Calculated properties

r²SCAN ΔSCF on r²SCAN+rVV10 geometries gives a C atom (bonded to H and 3 C; one of 3 alike) of intact adsorbed La(iPrCp)3 on α-cristobalite SiO2 (101) with silanol number α_OH = 4.9 nm⁻² (single silanols) (surface concentration Γ = 0.61 nm⁻²) (remark: not checked against measurements) a core-level C 1s binding-energy shift (relative to C bonded to H and 3 C in gaseous La(iPrCp)3, a mean over 3 such atoms) of -0.45 eV, an initial-state part of the C 1s shift (relative to C bonded to H and 3 C in gaseous La(iPrCp)3, a mean over 3 such atoms) of 0.07 eV and a final-state (screening) part of the C 1s shift (relative to C bonded to H and 3 C in gaseous La(iPrCp)3, a mean over 3 such atoms) of -0.52 eV. r²SCAN+rVV10 with HSE06 band edges predicts that cadmium-site aluminum (Al_Cd) in ordered Mg0.75Cd0.25Te (P-43m) (ordered alloy, chemical potentials referenced to the elemental phases) (remark: not checked against measurements) has an E_form (E_F at midgap) of 0.12 eV and a defect charge state q (E_F at midgap) of 1 e. PBEsol on r²SCAN geometries gives a lanthanum substitutional (La_Al) in Al (Fm-3m) (remark: not checked against measurements) a dissolution energy of La, referenced to bulk La of 0.57 eV. r²SCAN gives interstitial F next to interstitial O in zinc-blende SiGe (F-43m) (an ordered alloy, charge +1, Cs symmetry, local vibrational mode: the 4th highest of 5, in a phonon gap) a mode kinetic energy fraction on the defect O of 0.02 and an angle between ⟨111⟩ and the displacement of the defect F atom of 11 °. PBEsol on HSE06 geometries gives aluminum-site silicon complexed with aluminum-site germanium (Si_Al–Ge_Al) in α-Al2O3 (charge -1, spin 1/2, about C3 symmetry, nucleus: Si with 6 O at 1.77 to 1.87 Å, part of the defect, 3.29 Å from the atom with the most spin) (remark: this charge is never the stable one; the isotropic part lacks core polarization) an isotropic ²⁹Si hyperfine parameter A_iso of 2.02 MHz and an anisotropic ²⁹Si hyperfine constant b (A∥ = a + 2b) of -0.48 MHz. r²SCAN ΔSCF predicts that zirconium-site niobium complexed with oxygen-site carbon (Nb_Zr–C_O) in monoclinic O2Zr (charge -1, on the O site with 4 Zr at 2.15 to 2.27 Å, atom: O with 2 Zr at 2.02 to 2.04 Å and 1 Nb at 2.28 Å, 2.3 Å from the defect) (remark: such values missed their lab check) has an oxygen 1s core-electron binding energy minus its value at the same site in the defect-free lattice of -0.36 eV, a ΔE_B(O 1s) relative to the perfect-crystal O site average of -0.58 eV, an initial-state term of ΔE_B(O 1s) (defective minus perfect crystal, same site) of -0.25 eV and a ΔE_B(O 1s) due to final-state effects (vs. the same site in the pristine host) of -0.11 eV. r²SCAN predicts that a substrate-free layer, 0.46 nm thick, parallel to the (111) plane of W (Im-3m) (5 atomic layers thick, [1-21] transport direction, T = 300 K) (remark: not checked against measurements; very sensitive to the Fermi level) has a CRTA conductivity divided by the bulk value at identical τ of 0.159. HSE06 on r²SCAN+rVV10 geometries gives strontium and hafnium co-doped AlN, hexagonal BN-like polymorph with planarity enforced, 12.5% and 12.5% of cation sites respectively (zero stress, one Al36Sr6Hf6N48 special quasirandom structure (SQS)) (remark: not checked against measurements) a ΔE_VBM with respect to the wurtzite phase (aligned at anion sites) of -0.38 eV and a conduction-band offset relative to the wurtzite phase, aligned at the anions of 0.24 eV. G0W0@ωB97X-D3(BJ)//ωB97X-D3(BJ) gives gaseous SiMe3(NiPr2) (name: (diisopropylamino)trimethylsilane) a vertical ionization energy from occupied level 13 (counted from the HOMO, degenerate levels as one) of 15.2 eV, a vertical ionization energy from occupied level 14 (counted from the HOMO, degenerate levels as one) of 15.9 eV, a vertical ionization energy from occupied level 15 (counted from the HOMO, degenerate levels as one) of 16.6 eV, a vertical ionization energy from occupied level 16 (counted from the HOMO, degenerate levels as one) of 18.4 eV and a vertical ionization energy from occupied level 17 (counted from the HOMO, degenerate levels as one) of 19.8 eV. GGA-PBEsol predicts that RuSi (Pm-3m) ([111] tensile test at a constant confining pressure of 8 GPa, other stresses relaxed, stress and strain measured from the hydrostatically compressed state) has a Cauchy stress at 1% tensile strain of 2.46 GPa, a Cauchy stress at 2.5% tensile strain of 6.21 GPa, a Cauchy stress at 5% tensile strain of 11.7 GPa and a Cauchy stress at 7.5% tensile strain of 16.2 GPa. ωB97M-V//ωB97X-D3(BJ) gives gaseous Hf(vinyl)(NMe2)3 (name: tris(dimethylamido)(vinyl)hafnium) an E(cation, optimized) − E(cation, neutral geometry) of -0.78 eV. LAK on r²SCAN geometries gives an O atom (bonded to 2 Ga; 3.72 Å from the defect) at an O vacancy with one H 4.0 Å away (charge +1; as H on metal; the missing O was bonded to 3 Ga; the metals nearest to the vacant site are Ga at 1.7 Å, Ga at 2.1 Å, Ga at 2.4 Å, Ga at 3.0 Å and Ga at 3.4 Å) in amorphous oxide of Ga and Zn in the atomic ratio 5:1 (remark: such values missed their lab check; a learned potential made the glass; includes a lasting rearrangement of the glass) a ¹⁷O quadrupole coupling C_Q (eQV_zz/h) of -4.53 MHz. DD-PBE0 on r²SCAN+rVV10 geometries predicts that the perovskite modification of KTaO3 ((110) film at 0% biaxial strain, space group Pm-3m) (remark: not checked against measurements) has a theoretical energy band gap of 3.76 eV. rev-vdW-DF2 gives a single Ru adatom on monolayer h-BN under 1.5% of biaxial tension (remark: the same calculation in r2SCAN+rVV10 missed its lab check on metal adatoms) an E_ad, free-atom reference (negative for exothermic adsorption) of -1.322 eV. HSE06 on r²SCAN geometries gives a Zn atom (bonded to 3 O; 3.20 Å from the defect) at an O vacancy holding one H (charge -1; as H on metal; the missing O was bonded to 1 In and 3 Zn; nearest metals Zn at 1.9 Å, Zn at 2.1 Å, In at 2.3 Å, Zn at 2.4 Å and Zn at 2.8 Å) in amorphous oxide of In and Zn in the atomic ratio 1:2 (remark: such values missed their lab check; a learned potential made the glass; it may ionize in a larger cell; metals trap two of the electrons, and in HSE06 such forms are almost never as stable as charge +1) a zinc-67 quadrupolar coupling C_Q of 52.2 MHz. GGA-PBEsol predicts that Mn replacing Cu at the Σ5 [001](210) symmetrical tilt boundary of fcc Cu (areal density of 1 Mn per 0.14 nm² of interface, extension normal to the interface at 0 K, in-plane cell vectors frozen, 30-site bicrystal, minimum width 3.6 Å, interfaces 12 Å apart, strain relative to the Mn-free bicrystal length, tensile stress positive) has a normal stress σ_n (ε = 18%) of 19.5 GPa, a normal stress σ_n (ε = 21%) of 20.5 GPa and a normal stress σ_n (ε = 22.5%) of 20.5 GPa.